{"formula": "Bi8PdPt3(0001) surface", "sg": "R-3, no. 148", "case": "7.8 Å thin film", "xc": "PBE", "mean distance to the nearest neighbour [Å]": 2.774, "distance between the film's outermost nuclei [Å]": 6.321, "shortest distance between two atoms [Å]": 2.749}
{"formula": "GaAgBeS3(100) surface", "sg": "P-1, no. 2", "case": "9.7 Å thin film", "xc": "LDA", "mean distance to the nearest neighbour [Å]": 2.154, "distance between the film's outermost nuclei [Å]": 8.547, "shortest distance between two atoms [Å]": 1.979}
{"formula": "NbSSe", "sg": "R3m, no. 160", "case": "2D slab, 2 ML", "xc": "PBE+D3(BJ)", "mean distance to the nearest neighbour [Å]": 2.509, "height between the outermost atoms [Å]": 9.318, "mean spacing of the layers [Å]": 6.071}
{"formula": "3R-NbSe2", "sg": "R3m", "case": "sheet, 4 layers", "xc": "PBE+D3(BJ)", "mean distance to the nearest neighbour [Å]": 2.592, "height between the outermost atoms [Å]": 22.08, "mean spacing of the layers [Å]": 6.233}
{"formula": "gallium monosulfide", "sg": "R-3m, no. 166", "case": "2D slab, 1 monolayer", "xc": "r2SCAN+D3(BJ)", "mean distance to the nearest neighbour [Å]": 2.330, "height between the outermost atoms [Å]": 4.577, "lattice constant a [Å]": 3.583}
{"formula": "lithium zirconium nitride(10-11) surface", "sg": "P-3m1, no. 164", "case": "10.0 Å thin film", "xc": "PBEsol", "mean distance to the nearest neighbour [Å]": 1.984, "distance between the film's outermost nuclei [Å]": 11.59, "shortest distance between two atoms [Å]": 1.837}
{"formula": "CdAg2Li(110) surface", "sg": "Fm-3m, no. 225", "case": "4.7 Å thin film", "xc": "PBE", "mean distance to the nearest neighbour [Å]": 2.863, "distance between the film's outermost nuclei [Å]": 2.944, "shortest distance between two atoms [Å]": 2.860}
{"formula": "rocksalt hafnium(III) nitride(110) surface", "case": "6.4 Å thin film", "xc": "PBE", "mean distance to the nearest neighbour [Å]": 2.191, "distance between the film's outermost nuclei [Å]": 4.690, "shortest distance between two atoms [Å]": 2.181}
{"formula": "WTa(100) surface", "sg": "Cmmm, no. 65", "case": "4.8 Å thin film", "xc": "PBEsol", "mean distance to the nearest neighbour [Å]": 2.647, "distance between the film's outermost nuclei [Å]": 2.898, "shortest distance between two atoms [Å]": 2.624}
{"formula": "Ni3In2Sb2", "sg": "C2/m", "case": "(001) surface, 5.1 Å film", "xc": "PBE", "mean distance to the nearest neighbour [Å]": 2.543, "distance between the film's outermost nuclei [Å]": 3.025, "shortest distance between two atoms [Å]": 2.445}
{"formula": "Ta2WRu", "sg": "P4/mmm", "case": "(110) surface, 6.7 Å film", "xc": "PBEsol", "mean distance to the nearest neighbour [Å]": 2.678, "distance between the film's outermost nuclei [Å]": 4.416, "shortest distance between two atoms [Å]": 2.614}
{"formula": "ZrCo2Si2(100) surface", "sg": "I4/mmm, no. 139", "case": "5.6 Å thin film", "xc": "PBEsol", "mean distance to the nearest neighbour [Å]": 2.322, "distance between the film's outermost nuclei [Å]": 3.990, "shortest distance between two atoms [Å]": 2.170}
{"formula": "MoAsI", "sg": "R3m", "case": "sheet, 3 layers", "xc": "PBE+D3(BJ)", "mean distance to the nearest neighbour [Å]": 2.628, "height between the outermost atoms [Å]": 16.37, "mean spacing of the layers [Å]": 6.387}
{"formula": "Ni3Sb4(001) surface", "sg": "C2/m, no. 12", "case": "10.4 Å thin film", "xc": "PBEsol", "mean distance to the nearest neighbour [Å]": 2.537, "distance between the film's outermost nuclei [Å]": 8.449, "shortest distance between two atoms [Å]": 2.465}
{"formula": "AuGaO3", "sg": "Cc", "case": "(010) surface, 18.8 Å film", "xc": "PBEsol", "mean distance to the nearest neighbour [Å]": 1.924, "distance between the film's outermost nuclei [Å]": 17.45, "shortest distance between two atoms [Å]": 1.794}
{"formula": "Cr2BaAs2(101) surface", "sg": "I4/mmm, no. 139", "case": "7.6 Å thin film", "xc": "PBEsol", "remark": "not the ground state; doubtful", "mean distance to the nearest neighbour [Å]": 2.551, "distance between the film's outermost nuclei [Å]": 5.950, "shortest distance between two atoms [Å]": 2.360}